{"compound": "Hf2V2O8(SO4)", "space_group": "Cc", "method": "r2SCAN", "electron effective mass m* [m₀]": 2.00}
{"compound": "Cr2Ni3Rh4", "space_group": "C2/m", "method": "r2SCAN", "electronic density of states at the Fermi level N(EF) [per eV per atom]": 0.89}
{"compound": "WMnRh2", "space_group": "I4/mmm", "method": "r2SCAN", "plasma frequency ωp [eV]": 3.08, "Fermi velocity vF (rms) [×10⁵ m/s]": 3.23, "ρ0λ product [×10⁻¹⁶ Ω m²]": 19.4, "minimum plasma frequency [eV]": 2.53, "maximum plasma frequency [eV]": 3.33, "resistivity–mean free path product along the best axis [×10⁻¹⁶ Ω m²]": 16.8}
{"compound": "CsAgS", "space_group": "Cmcm", "method": "r²SCAN+rVV10", "principal component of the electric field gradient at the sulfur site [×10²¹ V/m²]": -8.67, "(Vxx − Vyy)/Vzz at the S site": 0.29, "absolute value of eQV_zz/h at the sulfur nucleus [MHz]": 14.6, "position of the highest-frequency peak in the sulfur NQR spectrum [MHz]": 7.38}
{"compound": "Li2SrPaCl8", "space_group": "Cmmm", "method": "HSE06", "calculated VBM–CBM gap [eV]": 3.27}
{"compound": "La8CuAu2", "space_group": "C2/m", "method": "r2SCAN", "bulk elastic modulus [GPa]": 36}
{"compound": "Cs4Pm3TmS8", "space_group": "R-3m", "method": "r²SCAN+rVV10", "convex hull distance ΔE_hull [meV atom⁻¹]": 8, "D_calc [g/cm^3]": 4.86}
{"compound": "La2CoAu", "space_group": "Amm2", "method": "r2SCAN", "average volume of lanthanum atoms by Bader partitioning [Å³]": 23.9, "average volume of cobalt atoms by Bader partitioning [Å³]": 21.9, "average volume of gold atoms by Bader partitioning [Å³]": 30.1}
{"compound": "ThPd2Ge2", "space_group": "I4/mmm", "method": "r2SCAN", "imaginary part of the interband dielectric function at 0.5 eV": 22, "imaginary part of the interband dielectric function at 0.75 eV": 25, "imaginary part of the interband dielectric function at 1 eV": 22, "imaginary part of the interband dielectric function at 1.25 eV": 15, "imaginary part of the interband dielectric function at 1.5 eV": 15, "imaginary part of the interband dielectric function at 2 eV": 16}
{"compound": "Sr2InGaN", "space_group": "P21/m", "method": "r²SCAN+rVV10", "number of electrons in occupied 5s states per In atom": 1.4, "occupied In 5s band centre relative to EF [eV]": -4.95, "number of electrons in occupied 5p states per In atom": 2.6, "occupied In 5p band centre relative to EF [eV]": -1.33, "number of electrons in occupied 4s states per Ga atom": 1.1, "occupied Ga 4s band centre relative to EF [eV]": -6.48}
{"compound": "TlAl3S5", "space_group": "C2/m", "method": "r2SCAN", "electron DOS mass mde [m₀]": 2.3, "conduction band effective density of states Nc at 300 K [per cm³]": 8.5e+19, "E_CB2 − E_CB1 [eV]": 0.01, "effective mass of a hole (m*h) [m₀]": 0.98, "hole DOS effective mass [m₀]": 1.3, "effective density of states in the valence band at 300 K [per cm³]": 3.5e+19}
{"compound": "Na3CrCl6", "space_group": "P-31c", "method": "r²SCAN+U", "effective density of states in the valence band at 300 K [per cm³]": 1.2e+21, "energy separation to the next valence band of the same spin [eV]": 0.00, "energy separation between the spin-up and spin-down valence-band maxima [eV]": 0.19}
{"compound": "Nb2Ni3Cu", "space_group": "P63/mmc", "method": "r2SCAN", "formation energy per atom [eV per atom]": -0.13}
{"compound": "NiPd3Te8", "space_group": "C2/m", "method": "r²SCAN+rVV10", "L* value": 89, "color coordinate a*": -1, "b*": 4, "CIELAB chroma C*": 4}
{"compound": "RhBiSb", "space_group": "P21/c", "method": "r2SCAN", "principal component of the electric field gradient at the rhodium site [×10²¹ V/m²]": 5.07, "(Vxx − Vyy)/Vzz at the Rh site": 0.63, "principal component of the electric field gradient at the bismuth site [×10²¹ V/m²]": -49.8, "(Vxx − Vyy)/Vzz at the Bi site": 0.81, "absolute value of eQV_zz/h at the bismuth nucleus [MHz]": 508, "position of the highest-frequency peak in the bismuth NQR spectrum [MHz]": 80.0}
{"compound": "C16H24N6O6S2", "space_group": "P-1", "method": "r²SCAN+rVV10", "energy separation ΔE to the next valence band [eV]": 0.19}